Calculated properties

Crystal & Space group & Theory & Result \\
\hline
Ca2MnF6 & P42/mnm & HSE06 hybrid DFT & calculated bandgap 5.42 eV \\
P$_{2}$RhRuSr & I$\bar{4}$m2, No. 119 & r2SCAN meta-GGA & average Bader volume per Sr atom 18.8 Å^3; average Bader volume per Ru atom 17.0 Å^3; average Bader volume per Rh atom 17.1 Å^3; average Bader volume per P atom 20.0 Å^3 \\
MgV4O10 & P-1 & r2SCAN+U & conduction-band effective mass 3.70 m_e \\
CuCdF4 & I4/mcm & r2SCAN+U & largest sphere-integrated spin magnetic moment 0.79 μ_B; energy change from the most favourable altermagnetic order to the most favourable competing order -1.1 meV per magnetic atom \\